Q: What does r²SCAN on HSE06 geometries give for C on Si's site next to P on Si's site in 4H-SiC in P63mc (4H polytype, charge 0, spin 1/2, on the quasi-cubic site of Si and the quasi-cubic site of Si, about C1 symmetry, nucleus: C with 1 P at 1.71 Å and 2 Si at 1.82 to 1.83 Å, 2.64 Å from the atom with the most spin) (remark: this charge is never the stable one; in a test radical the isotropic part was over 25% off the all-electron value)?
A: The isotropic HFCC for ¹³C is 43.8 MHz and the ¹³C anisotropic hyperfine parameter b (A∥ = a + 2b) is 3.35 MHz.

Task: estimate the DD-PBE0 on HSE06 geometries result for a W_C center in cubic C in Fd3̄m (charge +1, spin 1/2, about D2d symmetry, nucleus: C with 4 C at 1.54 to 1.56 Å, 2.96 Å from the atom with the most spin, mean of 8 alike).
Answer: isotropic HFCC for ¹³C 1.15 MHz, ¹³C anisotropic hyperfine parameter b (A∥ = a + 2b) 0.72 MHz and N↑ − N↓ in the atom's Voronoi cell 0.003 electrons